Calculated properties

formula; symmetry; system; theory; remark; result
decomposition of adsorbed Ru(cyclo[C(CHCH₃)CHCHCHCHCH])(1,3-cyclohexadiene) to adsorbed Ru(1,3-cyclohexadiene) and adsorbed cyclo[C(CHCH₃)CHCHCHCHCH] on the (101̄1) surface of ruthenium; -; chd: 1,3-cyclohexadiene; harmonic transition-state theory on RPBE//rev-vdW-DF2; no saddle, and the path may rise further; "log10 of the forward rate coefficient in s⁻¹ at 200 °C 7.6; log10 of the forward rate coefficient in s⁻¹ at 300 °C 8.5; log10 of the forward rate coefficient in s⁻¹ at 400 °C 9.1; log10 of the reverse rate constant in s⁻¹ at 300 °C, per site at unit coverages 3.7"
wurtzite GaN; P63mc; Ga on N's site, net spin 1 μB at charge +3 and 2 μB at charge +2, in a metastable form at charge +2; r2SCAN + one-dimensional multiphonon theory with HSE06 coupling; "one charge is never the lowest (negative U); a lower electronic state was found; one vibration describes it poorly; the carrier changes its orbital on the way; from an extrapolated curve; other routes probably dominate; depends on where the coupling is taken; such values missed their lab check badly, and real capture can be far faster"; σ_n (direct multiphonon, 300 K, q = +3) 5.4e-19 cm²